[PBE0-D3(BJ)//ωB97X-D3(BJ)] the gas-phase abstraction NbCl5 + SiCl3 → NbCl4 + SiCl4 (remark: the same calculation in ωB97M-V missed its lab check on transition metals' reaction enthalpies): reaction enthalpy at 298 K = -165.1 kJ/mol
[transition-state theory on RPBE with PBEsol's prefactor] homoepitaxial Rh adatom on Rh(110) (remark: the same calculation in r2SCAN+rVV10 missed its lab check on barriers; functionals disagree on its spin; the prefactor is assumed, and may be tenfold off): rate per path of exchange with a surface atom (25 °C) = 0.11 s⁻¹, rate per path of exchange with a surface atom (100 °C) = 49 s⁻¹, rate per path of exchange with a surface atom (250 °C) = 49000 s⁻¹, rate per path of exchange with a surface atom (400 °C) = 2.2e+06 s⁻¹
[scalar-relativistic r²SCAN] single gas-phase pair of neutral Ar and Au atoms, Au → Ar (at rest), vs. E_lab, classical scattering on the repulsive part of V(r), lowest state found (remark: not checked against measurements): nuclear stopping cross section (at 593 eV) = 723 eV Å², nuclear stopping cross section (at 1779 eV) = 1350 eV Å², nuclear stopping cross section (at 5931 eV) = 2490 eV Å², nuclear stopping cross section (at 17792 eV) = 3850 eV Å²
[ωB97X-D3(BJ)] protolytic elimination of HF from SiF4 + HCOOH to form SiF3OCHO in the gas phase: Si-F distance (reacting bond in the first reactant) = 1.57 Å, Si-F Mayer bond order (reacting bond in the first reactant) = 1.20, Hirshfeld charge on the Si in the first reactant = 0.69 e, H-O distance (reacting bond in the second reactant) = 0.97 Å, H-O Mayer bond order (reacting bond in the second reactant) = 0.95
[RPBE] atomic nitrogen adsorbed on the clean (110) facet of W, adsorbate loading of 0.88 per nm² (remark: the same calculation in r2SCAN+rVV10 missed its lab check): adsorption energy (negative if bound) = -6.62 eV, adsorption energy (against half a free N2 molecule) = -1.56 eV
[RPBE] volume diffusion of H in BCC Mo (remark: the same calculation in r2SCAN missed its lab check): activation energy including any defect formation = 0.16 eV
[PBEsol ΔSCF on r²SCAN+rVV10 geometries] TiO2(001) (anatase, hydroxylated, terminal OH at 4.7 nm⁻²), Mo atom (in F5Mo; bonded to 5 F, and to O of the surface) of reacted MoF6 (split into F5MoO (with O from the slab, on Ti) and F (on Ti)), coverage = 0.78/nm2 (remark: its lab check passed, but had no case like this; the real surface's full reconstruction is left out; its calibration, in a metal, may not carry over; other products may be lower; less sure, as electrons probably drifted into a level that the hole pulls down; functionals disagree widely; less sure for a transition metal in a compound): core-level Mo 3d5/2 binding energy (from the vacuum level of the adsorbate-free surface, calibrated to one measured line) = 239.28 eV
[harmonic transition-state theory on RPBE//rev-vdW-DF2] H elimination from cyclo[C(CHCH2)CHCHCHCH]* to give cyclo[C(CHCH2)CCHCHCH]* + H* on the Si-terminated (011) face of IrSi (b < a < c): log10 of the forward rate constant in s⁻¹ (200 °C) = 3.8, log10 of the forward rate constant in s⁻¹ (300 °C) = 5.5, log10 of the forward rate constant in s⁻¹ (400 °C) = 6.8, log10 of the backward rate constant in s⁻¹ (300 °C, per site at unit coverages) = 6.0